First-principles data

Compound; Space group; Case; Theory; Result
CSi2Ge3; Imm2; -; GGA-PBEsol; "density of states N(E) averaged over approximately E_F ± 0.2 eV 0.051 states/eV per atom; G_Hill 69.24 GPa; aggregate Young's modulus Y (VRH) 168.7 GPa; Poisson's ratio (Voigt–Reuss–Hill average) 0.218; theoretical Vickers hardness (H_v, empirical model) 10.46 GPa; longitudinal wave velocity of the polycrystalline aggregate 6.565 km/s"
Sn4SiGe3; Cm; uniaxially strained by -0.5% along [001]; GFN1-xTB (tight binding); "total energy per atom referenced to zero strain 0.129 meV/atom; uniaxial stress (tension positive) -0.289 GPa"